r²SCAN predicts that hexagonal close-packed Ru (remark: not checked against measurements) has a squared Drude plasma energy (along a) of 74.4 eV² and a squared Drude plasma energy (along c) of 93.7 eV².
r²SCAN predicts that C at an interstitial site of the asymmetric (1 -5 5)/(-7 -1 1) grain boundary (Σ17, 61.9°) in fluorite CoSi2 (site ranked 14 of 107 from the most stable by a learned potential, 0.99 solute atoms per nm²) has a shortest C-Si distance of 1.86 Å and a Voronoi volume of the C solute of 10.1 Å³.
scalar-relativistic PBE0 gives an isolated pair of neutral F and S atoms (lowest electronic state found, head-on collision, by centre-of-mass energy) (remark: not checked against measurements) a distance of closest approach (at 1 eV) of 1.226 Å, a distance of closest approach (at 3 eV) of 1.179 Å, a distance of closest approach (at 10 eV) of 1.076 Å, a distance of closest approach (at 30 eV) of 0.933 Å, a distance of closest approach (at 100 eV) of 0.746 Å and a distance of closest approach (at 300 eV) of 0.554 Å.
r²SCAN+rVV10 gives HCl on fluorinated β-phase Ga2O3(010) with terminal and bridging F densities of 2.9 and 8.7 nm⁻² (coverage 0.73 per nm², intact) (remark: partly dissociated, with a bond stretched by over 18%; the surface is metastable, as it has a lower form) a deformation energy of the surface of 0.72 eV, a deformation energy of the adsorbate of 0.63 eV, an interaction energy of the deformed adsorbate and surface of -2.40 eV, a nonlocal dispersion term of the adsorption energy of -0.15 eV, a zero-point energy change on adsorption of 0.05 eV and a highest harmonic wavenumber of the adsorbate of 1202 cm-1.
r²SCAN ΔSCF on r²SCAN+rVV10 geometries gives a surface Ni atom (bonded to 4 Si, and to Cl of the adsorbate; 0.2 Å above the adsorbate-free surface's top heavy atom; one of 2 alike) beside intact adsorbed SOCl2 on NiSi(010) (clean surface, Pnma indexing, b = shortest axis) (coverage 0.89 per nm²) (remark: its lab check passed, but had no case like this; the thin slab distorts; the surface is metastable, as it has a lower form; at best metastable, as a reacted form is lower) a core-level Ni 2p3/2 binding-energy shift (relative to the substrate's own line) of -0.81 eV, an initial-state part of the Ni 2p3/2 shift (relative to the substrate's own line) of -0.78 eV and a final-state (screening) part of the Ni 2p3/2 shift (relative to the substrate's own line) of -0.03 eV.
a collision-limit estimate on ωB97M(2)//PBE0-D3(BJ) with Lindemann falloff gives the gas-phase reaction PhMe → cyclo[C(CH2)CHCHCHCHCH] + H (remark: not checked against measurements) a log10 of an upper bound on the rate constant in s⁻¹ (300 °C, in 100 Pa of N2) of -18.5.
r²SCAN+rVV10 gives polar orthorhombic (Pca21) ZrO2 with Al on 3.12% of the cation sites and Ta on 3.12% of the cation sites (stress-free, one quasi-random Zr30AlTaO64 cell, uniform polarization reversal through the tetragonal structure) (remark: this method missed its lab check; real films switch at far lower fields) an intrinsic coercive field from the path's steepest slope (forward) of 7.9 MV/cm and an intrinsic coercive field from the path's steepest slope (backward) of 9.2 MV/cm.
B2GP-PLYP-D3(BJ)//ωB97X-D3(BJ) gives gaseous SeCl⁺ (triplet, cation of: selenium monochloride) (remark: the singlet is spin-contaminated, so the true gap is probably about twice this) an electronic energy of the singlet relative to the triplet of 0.35 eV.